According to r²SCAN, monoclinic ZnSc4In2SnS12 (P21, #4) has a shear modulus of 15 GPa and a Young's modulus of 39 GPa.

At the r²SCAN level, BaNiP (P63/mmc) shows a shear modulus of 36 GPa and a Young's modulus of 93 GPa.